First-principles data

According to DFT-r2SCAN, YRuSi in P4/nmm, No. 129 has a calculated density of 6.30 g/cc, an energy above the lowest-energy combination of other phases of -29 meV/atom, an atomisation energy per atom of 5.91 eV/atom and a DOS at the Fermi level of 0.58 per eV per atom.
According to DFT-r2SCAN, spinel Cu<sub>2</sub>GeO<sub>4</sub> in I4<sub>1</sub>/amd, No. 141 has a calculated density of 5.79 g/cc, an energy above the lowest-energy combination of other phases of 42 meV/atom and an atomisation energy per atom of 4.47 eV/atom.
At the DFT-r2SCAN level, Ca<sub>3</sub>Pt<sub>2</sub>Al in Fd-3m, No. 227 shows a calculated density of 6.69 g/cc, an energy above the lowest-energy combination of other phases of 171 meV/atom, an atomisation energy per atom of 4.30 eV/atom and a DOS at the Fermi level of 0.47 per eV per atom.
According to DFT-r2SCAN, Sr<sub>9</sub>Pb<sub>3</sub>O<sub>2</sub> in P-3m1, No. 164 has a calculated density of 5.51 g/cc, an energy above the lowest-energy combination of other phases of 46 meV/atom and an atomisation energy per atom of 3.46 eV/atom.